Q: What does r2SCAN give for SrYAgSe$_{2}$S [Cmcm]?
A: The root-mean-square displacement of sulfur atoms along a at 298 K is 0.091 Å, the S rms displacement from equilibrium along b, ⟨u_b²⟩^(1/2), at 298 K is 0.101 Å and the rms thermal displacement of S atoms parallel to c at 298 K is 0.093 Å.

Q: What does r2SCAN give for BaSr(CO3)2 [C2/c]?
A: The root-mean-square displacement of carbon atoms along a at 298 K is 0.097 Å, the C rms displacement from equilibrium along b, ⟨u_b²⟩^(1/2), at 298 K is 0.098 Å, the rms thermal displacement of C atoms parallel to c at 298 K is 0.100 Å, the root-mean-square displacement of oxygen atoms along a at 298 K is 0.134 Å, the O rms displacement from equilibrium along b, ⟨u_b²⟩^(1/2), at 298 K is 0.116 Å and the rms thermal displacement of O atoms parallel to c at 298 K is 0.134 Å.

Q: What does r2SCAN+rVV10 give for high-pressure monoclinic NbS$_{3}$?
A: The root-mean-square displacement of niobium atoms along a at 298 K is 0.077 Å, the Nb rms displacement from equilibrium along b, ⟨u_b²⟩^(1/2), at 298 K is 0.067 Å, the rms thermal displacement of Nb atoms parallel to c at 298 K is 0.078 Å, the root-mean-square displacement of sulfur atoms along a at 298 K is 0.089 Å, the S rms displacement from equilibrium along b, ⟨u_b²⟩^(1/2), at 298 K is 0.081 Å and the rms thermal displacement of S atoms parallel to c at 298 K is 0.090 Å.

Q: What does r2SCAN give for alpha-Mg$_{4}$B$_{2}$S$_{6}$O$_{25}$?
A: The rms thermal displacement of Mg atoms parallel to c at 298 K is 0.077 Å, the 298 K rms displacement ⟨u_⊥c²⟩^(1/2) of magnesium atoms is 0.084 Å, the rms thermal displacement of B atoms parallel to c at 298 K is 0.074 Å, the 298 K rms displacement ⟨u_⊥c²⟩^(1/2) of boron atoms is 0.075 Å, the rms thermal displacement of S atoms parallel to c at 298 K is 0.081 Å and the 298 K rms displacement ⟨u_⊥c²⟩^(1/2) of sulfur atoms is 0.067 Å.

Task: estimate the r2SCAN result for Ba3Ga2N4 [Pnna].
Answer: root-mean-square displacement of barium atoms along a at 298 K 0.100 Å, Ba rms displacement from equilibrium along b, ⟨u_b²⟩^(1/2), at 298 K 0.109 Å, rms thermal displacement of Ba atoms parallel to c at 298 K 0.101 Å, root-mean-square displacement of gallium atoms along a at 298 K 0.082 Å, Ga rms displacement from equilibrium along b, ⟨u_b²⟩^(1/2), at 298 K 0.074 Å and rms thermal displacement of Ga atoms parallel to c at 298 K 0.084 Å

Q: What does r2SCAN give for FePS [Pmn2$_{1}$]?
A: The root-mean-square displacement of iron atoms along a at 298 K is 0.059 Å, the Fe rms displacement from equilibrium along b, ⟨u_b²⟩^(1/2), at 298 K is 0.049 Å, the rms thermal displacement of Fe atoms parallel to c at 298 K is 0.051 Å, the root-mean-square displacement of phosphorus atoms along a at 298 K is 0.064 Å, the P rms displacement from equilibrium along b, ⟨u_b²⟩^(1/2), at 298 K is 0.055 Å and the rms thermal displacement of P atoms parallel to c at 298 K is 0.058 Å.

Q: What does r2SCAN give for GdScO$_{3}$ [Pnma]?
A: The root-mean-square displacement of gadolinium atoms along a at 298 K is 0.064 Å, the Gd rms displacement from equilibrium along b, ⟨u_b²⟩^(1/2), at 298 K is 0.077 Å, the rms thermal displacement of Gd atoms parallel to c at 298 K is 0.071 Å, the root-mean-square displacement of scandium atoms along a at 298 K is 0.061 Å, the Sc rms displacement from equilibrium along b, ⟨u_b²⟩^(1/2), at 298 K is 0.062 Å and the rms thermal displacement of Sc atoms parallel to c at 298 K is 0.063 Å.

Q: What does r2SCAN give for SrCa$_{2}$N$_{2}$ [P$\bar{3}$m1]?
A: The rms thermal displacement of Sr atoms parallel to c at 298 K is 0.112 Å, the 298 K rms displacement ⟨u_⊥c²⟩^(1/2) of strontium atoms is 0.131 Å, the rms thermal displacement of Ca atoms parallel to c at 298 K is 0.106 Å, the 298 K rms displacement ⟨u_⊥c²⟩^(1/2) of calcium atoms is 0.097 Å, the rms thermal displacement of N atoms parallel to c at 298 K is 0.115 Å and the 298 K rms displacement ⟨u_⊥c²⟩^(1/2) of nitrogen atoms is 0.103 Å.

Q: What does r2SCAN give for olivine-type Li$_{2}$ZnBr$_{4}$?
A: The root-mean-square displacement of lithium atoms along a at 298 K is 0.210 Å, the Li rms displacement from equilibrium along b, ⟨u_b²⟩^(1/2), at 298 K is 0.216 Å, the rms thermal displacement of Li atoms parallel to c at 298 K is 0.203 Å, the root-mean-square displacement of zinc atoms along a at 298 K is 0.154 Å, the Zn rms displacement from equilibrium along b, ⟨u_b²⟩^(1/2), at 298 K is 0.155 Å and the rms thermal displacement of Zn atoms parallel to c at 298 K is 0.123 Å.

Q: What does r2SCAN give for Ba$_{3}$In$_{2}$O$_{5}$Se [P4/mmm]?
A: The rms thermal displacement of Ba atoms parallel to c at 298 K is 0.112 Å, the 298 K rms displacement ⟨u_⊥c²⟩^(1/2) of barium atoms is 0.099 Å, the rms thermal displacement of In atoms parallel to c at 298 K is 0.085 Å, the 298 K rms displacement ⟨u_⊥c²⟩^(1/2) of indium atoms is 0.070 Å, the rms thermal displacement of O atoms parallel to c at 298 K is 0.150 Å and the 298 K rms displacement ⟨u_⊥c²⟩^(1/2) of oxygen atoms is 0.128 Å.

Task: estimate the r2SCAN result for Na2HgO2 [I4/mmm].
Answer: rms thermal displacement of Na atoms parallel to c at 298 K 0.106 Å, 298 K rms displacement ⟨u_⊥c²⟩^(1/2) of sodium atoms 0.114 Å, rms thermal displacement of Hg atoms parallel to c at 298 K 0.090 Å, 298 K rms displacement ⟨u_⊥c²⟩^(1/2) of mercury atoms 0.106 Å, rms thermal displacement of O atoms parallel to c at 298 K 0.095 Å and 298 K rms displacement ⟨u_⊥c²⟩^(1/2) of oxygen atoms 0.116 Å

Q: What does r2SCAN give for Ta2V3Si [P63/mmc]?
A: The rms thermal displacement of Ta atoms parallel to c at 298 K is 0.058 Å, the 298 K rms displacement ⟨u_⊥c²⟩^(1/2) of tantalum atoms is 0.065 Å, the rms thermal displacement of V atoms parallel to c at 298 K is 0.058 Å, the 298 K rms displacement ⟨u_⊥c²⟩^(1/2) of vanadium atoms is 0.072 Å, the rms thermal displacement of Si atoms parallel to c at 298 K is 0.061 Å and the 298 K rms displacement ⟨u_⊥c²⟩^(1/2) of silicon atoms is 0.077 Å.

Task: estimate the r2SCAN result for BaSc$_{3}$(BO$_{3}$)$_{4}$ [R32].
Answer: rms thermal displacement of Ba atoms parallel to c at 298 K 0.095 Å, 298 K rms displacement ⟨u_⊥c²⟩^(1/2) of barium atoms 0.088 Å, rms thermal displacement of Sc atoms parallel to c at 298 K 0.082 Å, 298 K rms displacement ⟨u_⊥c²⟩^(1/2) of scandium atoms 0.073 Å, rms thermal displacement of B atoms parallel to c at 298 K 0.087 Å and 298 K rms displacement ⟨u_⊥c²⟩^(1/2) of boron atoms 0.072 Å

Q: What does r2SCAN+rVV10 give for PbSb2Te4 [R-3m]?
A: The rms thermal displacement of Pb atoms parallel to c at 298 K is 0.132 Å, the 298 K rms displacement ⟨u_⊥c²⟩^(1/2) of lead atoms is 0.114 Å, the rms thermal displacement of Sb atoms parallel to c at 298 K is 0.134 Å, the 298 K rms displacement ⟨u_⊥c²⟩^(1/2) of antimony atoms is 0.116 Å, the rms thermal displacement of Te atoms parallel to c at 298 K is 0.112 Å and the 298 K rms displacement ⟨u_⊥c²⟩^(1/2) of tellurium atoms is 0.101 Å.

Q: What does r2SCAN give for ZnScRhO$_{4}$ [Imma]?
A: The root-mean-square displacement of rhodium atoms along a at 298 K is 0.053 Å, the Rh rms displacement from equilibrium along b, ⟨u_b²⟩^(1/2), at 298 K is 0.058 Å, the rms thermal displacement of Rh atoms parallel to c at 298 K is 0.057 Å, the root-mean-square displacement of oxygen atoms along a at 298 K is 0.069 Å, the O rms displacement from equilibrium along b, ⟨u_b²⟩^(1/2), at 298 K is 0.073 Å and the rms thermal displacement of O atoms parallel to c at 298 K is 0.074 Å.

Q: What does r2SCAN+U give for CaMnTi$_{2}$O$_{6}$ [P4$_{2}$mc]?
A: The rms thermal displacement of Ca atoms parallel to c at 298 K is 0.069 Å, the 298 K rms displacement ⟨u_⊥c²⟩^(1/2) of calcium atoms is 0.093 Å, the rms thermal displacement of Mn atoms parallel to c at 298 K is 0.095 Å, the 298 K rms displacement ⟨u_⊥c²⟩^(1/2) of manganese atoms is 0.081 Å, the rms thermal displacement of Ti atoms parallel to c at 298 K is 0.064 Å and the 298 K rms displacement ⟨u_⊥c²⟩^(1/2) of titanium atoms is 0.063 Å.